We ran HSE on Ba2Au4InSi3 [P-4m2] and found that its elastic stiffness c33 is 109.3 GPa, its elastic stiffness c44 is 41.03 GPa, its Poisson's ratio ν_H in the Hill approximation is 0.312, its polycrystalline P-wave velocity is 3.626 km s⁻¹, its transverse acoustic velocity v_T in polycrystalline form is 1.895 km s⁻¹ and its Debye temperature derived from elastic moduli is 224.0 K.

When MgNi5Sn [P4/mmm] is calculated with HSE, the elastic stiffness c33 is 209.2 GPa, the elastic stiffness c44 is 78.45 GPa and the Poisson's ratio ν_H in the Hill approximation is 0.331.

When Mo3Rh2Cu3 [R32] is calculated with GGA-PBEsol, the elastic stiffness c33 is 329.9 GPa, the elastic stiffness c44 is 71.99 GPa, the Poisson's ratio ν_H in the Hill approximation is 0.338, the polycrystalline P-wave velocity is 5.678 km s⁻¹, the transverse acoustic velocity v_T in polycrystalline form is 2.811 km s⁻¹ and the Debye temperature derived from elastic moduli is 393.0 K.

We ran GGA-PBEsol on Sr4PdAg3 [R-3m] and found that its elastic stiffness c33 is 62.61 GPa, its elastic stiffness c44 is 16.48 GPa, its Poisson's ratio ν_H in the Hill approximation is 0.297, its polycrystalline P-wave velocity is 3.166 km s⁻¹, its transverse acoustic velocity v_T in polycrystalline form is 1.701 km s⁻¹ and its Debye temperature derived from elastic moduli is 187.9 K.